Computed values

MgCdZn2O4 (space group Pm) was studied in GGA-PBE, where its atomic volume equals 13 Å³ per atom.

Within GGA-PBEsol, HfNb2N3 (space group P-3m1) (at 2.5 GPa) is found to have an atomic volume of 11 Å³ per atom.

In2Ga2P3Sb (space group Cmm2) was studied in PET-OMAD-S (machine-learned potential), where its atomic volume equals 25 Å³ per atom.

Within PET-OMAD-S (machine-learned potential), SiC2 (space group P-3m1) (-1% biaxial strain in the (0001) plane) is found to have an atomic volume of 9 Å³ per atom.